Computed values

With r²SCAN+rVV10, we obtain for CdBa2Ca2Pd3O8 (P4/mmm) a density of states within about 0.4 eV of the Fermi energy of 0.224 states/eV per atom.

With DFT-PBE, we obtain for Pd2Na (No. 194) ((0001)-plane biaxial strain: +1.2%) a density of states within about 0.4 eV of the Fermi energy of 0.649 states/eV per atom, an E(ε) − E(0) of 2.426 meV/atom and an average in-plane normal stress (+ tensile, − compressive) of 1.885 GPa.

Calculations on In (R-3m) with DFT-r2SCAN yield a density of states within about 0.4 eV of the Fermi energy of 0.382 states/eV per atom.

With DFT (LDA), we obtain for MoAl2 (No. 141) (at 6 gigapascals) (remark: doubtful: the average over energy may be far from the value at the Fermi level itself, and can even change the other way) a density of states within about 0.4 eV of the Fermi energy of 0.762 states/eV per atom.

Calculations on W2MoReSe8 (No. 156) with DFT-PBE yield a density of states within about 0.4 eV of the Fermi energy of 0.251 states/eV per atom, a spin polarization P close to the Fermi level of 14.87 % and a largest atomic spin magnetic moment of 0.327 Bohr magnetons.

Calculations on TiTaSi4 (No. 12) ((001) biaxial strain, ε∥ = +1%, ε⊥ = 0) with DFT-PBE yield a density of states within about 0.4 eV of the Fermi energy of 0.417 states/eV per atom.

Calculations on ZnBi (No. 61) ((001) biaxial strain, ε∥ = +1.6%, ε⊥ = 0) with DFT (LDA) yield a density of states within about 0.4 eV of the Fermi energy of 0.147 states/eV per atom.

Calculations on SnTiO2 (No. 174) with DFT-PBEsol yield a density of states within about 0.4 eV of the Fermi energy of 0.445 states/eV per atom.

Calculations on CsMoF3 (Pm-3m) with SCAN (remark: doubtful) yield a density of states within about 0.4 eV of the Fermi energy of 0.899 states/eV per atom.

With PBE+SOC, we obtain for HfSi (Pnma) (on the lattice of TiSi) a density of states within about 0.4 eV of the Fermi energy of 0.218 states/eV per atom.

With LAK, we obtain for Fe3Mn6GeSi2 (P-3m1) (-0.75% biaxial strain in the (0001) plane) a density of states within about 0.4 eV of the Fermi energy of 0.465 states/eV per atom, a spin polarization P close to the Fermi level of 7.90 % and a largest atomic spin magnetic moment of 2.924 Bohr magnetons.

With DFT-r2SCAN, we obtain for HfWTi2O8 (No. 44) (uniaxially strained by -0.8% along [010]) (remark: doubtful: the average over energy may be far from the value at the Fermi level itself, and can even change the other way) a density of states within about 0.4 eV of the Fermi energy of 0.282 states/eV per atom and a spin polarization P close to the Fermi level of 73.31 %.